DFT results

| Formula | System | Functional | Remark | Result |
|---|---|---|---|---|
| aqueous-phase reaction of HF with Si(OH)F₂-SiH₃ (Si cluster model) that breaks the Si-Si bond | 3 further explicit waters, etchant at 1 mol/L, associative path | r2SCAN-D4/SMD//B3LYP-D4 | this method missed its lab check | Gibbs energy of the product complex relative to the separated reactants (25 °C) -94.0 kJ/mol |
| alpha-Al₂O₃ | P interstitial defect, charge +3, no free-carrier scattering, 1e20 defects/cm³, averaged over directions | HSE06 (partly with r2SCAN force constants) + T-matrix and Boltzmann transport | the same calculation in r2SCAN missed its lab check on dopants that give free carriers; the defect's scattering is probably a little low | lattice thermal conductivity at 300 K (free paths limited by boundaries to 20 nm) 9.31 W/(m K); lattice thermal conductivity at 300 K (free paths limited by boundaries to 100 nm) 14.3 W/(m K); lattice thermal conductivity at 300 K (free paths limited by boundaries to 1000 nm) 21.3 W/(m K) |
| pristine Ru(0001) | Ta atom (bonded to 5 N, and to 2 Ru of the surface) of intact adsorbed Ta(NMe2)5, coverage 0.99 per nm² | PBEsol ΔSCF on r2SCAN+rVV10 geometries | not checked against measurements; at best metastable, as a reacted form is lower; less sure for a transition metal in a compound | core-level Ta 4f7/2 binding-energy shift (relative to Ta bonded to 5 N in gaseous Ta(NMe2)5, after adding the adsorbate-free surface's work function) 0.21 eV |
| the reaction CHNH* → CH* + NH* on Ni/Si-terminated NiSi(111) | - | harmonic transition-state theory on r2SCAN+rVV10//rev-vdW-DF2 | the same calculation in rev-vdW-DF2 missed its lab check on barriers | log10 of the forward rate constant in s⁻¹ (200 °C) 3.3; log10 of the forward rate constant in s⁻¹ (300 °C) 5.1; log10 of the forward rate constant in s⁻¹ (400 °C) 6.4; log10 of the backward rate constant in s⁻¹ (300 °C, per site at unit coverages) -0.4 |